{"compound": "CoNi₅", "space_group": "P4/mmm", "method": "r2SCAN", "calculated band gap [eV]": 0.0}
{"compound": "C12H20AuF6N4Sb", "space_group": "P-1", "method": "r2SCAN+rVV10", "energy spacing of the two uppermost valence bands [eV]": 0.36}
{"compound": "TiAsTe₄", "space_group": "C2/m", "method": "r2SCAN+rVV10", "electric field gradient (EFG) Vzz at titanium nuclei [×10²¹ V/m²]": -1.56, "titanium electric field gradient (EFG) asymmetry parameter": 0.99, "absolute value of eQV_zz/h at the titanium nucleus [MHz]": 9.31, "highest pure quadrupole resonance frequency of titanium [MHz]": 1.79, "electric field gradient (EFG) Vzz at arsenic nuclei [×10²¹ V/m²]": -4.00, "arsenic electric field gradient (EFG) asymmetry parameter": 0.98}
{"compound": "CsYBe2F8", "space_group": "R32", "method": "r2SCAN", "Cs 5p PDOS per atom integrated over occupied states": 5.9, "cesium 5p band centre (filled states only, valence band top at zero) [eV]": -3.70, "Y 4d PDOS per atom integrated over occupied states": 0.9, "yttrium 4d band centre (filled states only, valence band top at zero) [eV]": -2.98, "F 2p PDOS per atom integrated over occupied states": 5.6, "fluorine 2p band centre (filled states only, valence band top at zero) [eV]": -1.90}
{"compound": "RhCu", "space_group": "P4/nmm", "method": "r2SCAN", "unscreened plasma energy of the conduction electrons [eV]": 5.06, "lowest principal unscreened plasma frequency [eV]": 4.61, "Q_LSP (−ε′/ε″) at 633 nm": 0.57, "solar-weighted absorptance of an optically thick sample [%]": 26, "visible light transmittance of a 10 nm film [%]": 14, "hyperbolic bandwidth [eV]": 0.00}
{"compound": "Ra₄CaS₅", "space_group": "R3̄m", "method": "r2SCAN+rVV10", "calculated SOC-corrected minimum direct gap [eV]": 2.55}
{"compound": "Sc₃Au₄Al₂", "space_group": "C2/m", "method": "r2SCAN", "ε2 at 0.5 eV excluding the intraband (Drude) term": 69, "ε2 at 0.75 eV excluding the intraband (Drude) term": 48, "ε2 at 1 eV excluding the intraband (Drude) term": 31, "ε2 at 1.25 eV excluding the intraband (Drude) term": 22, "ε2 at 1.5 eV excluding the intraband (Drude) term": 19, "ε2 at 2 eV excluding the intraband (Drude) term": 16}
{"compound": "YNiSn", "space_group": "P-62m", "method": "r2SCAN", "single-crystal elastic constant C11 [GPa]": 178, "single-crystal elastic constant C12 [GPa]": 55.6, "single-crystal elastic constant C13 [GPa]": 74.6, "single-crystal elastic constant C33 [GPa]": 147, "single-crystal elastic constant C44 [GPa]": 70.2}